Calculated properties

compound	case	functional	remark	result
hydroxylated α-cristobalite SiO<sub>2</sub>(101) (single silanols, 4.9 OH/nm²)	band of the wag of CH2 bonded to two C (mixed with the C-C stretch of CH bonded to two C and Ru; bend of CH bonded to two C and Ru; one mode per cell) at the reacting site before the step O-Ru(EtCp)* + N2H4 → O-Ru(NHNH2)* + EtCpH (earlier: Ru(EtCp)(dmpd) binds at O-H and loses dmpd as Hdmpd; dmpd = 2,4-dimethylpentadienyl), lateral cell size 1.6 nm²	GGA-PBEsol	not checked against measurements; another conformer than in r2SCAN+rVV10; rough, from few k-points	I<sub>IR</sub> per cell (in-plane, x + y) 9.2 km/mol
Si(100)-(2×1), with one OH and one H on each dimer, and every OH on the same side of the row	band of the torsion of OH bonded to Si (one mode per cell) at the reacting site after the step O-H* + Hf(NEtMe)4 → O-Hf(NEtMe)3* + HNEtMe, 1.2 nm² cell	r²SCAN+rVV10	not checked against measurements; the product may have lower forms	infrared intensity per cell for polarization perpendicular to the surface 0.3 km/mol